Cd2UWO8 (Cmmm)
functional: r2SCAN shifted to the HSE06 gap
index of refraction for a-polarized light (589 nm): 2.34
refractive index at 589 nm for light polarized along b: 2.02
refractive index for 589 nm light polarised parallel to the c-axis: 2.38

Zn5PtY6 (Cmmm)
functional: r2SCAN meta-GGA
average interband ε₂ between 800 and 2500 nm: 27

W2MoSe2S4 (P3m1)
functional: r2SCAN+rVV10
number of electrons in occupied 5d states per W atom: 5.0
occupied W 5d band centre relative to the VBM: -3.45 eV
number of electrons in occupied 4d states per Mo atom: 5.1
occupied Mo 4d band centre relative to the VBM: -3.80 eV
number of electrons in occupied 4p states per Se atom: 4.2
occupied Se 4p band centre relative to the VBM: -3.49 eV

PrCo2B2 (I4/mmm)
functional: r2SCAN meta-GGA
interband ε2 at 3 eV: 8.6
interband ε2 at 5 eV: 7.0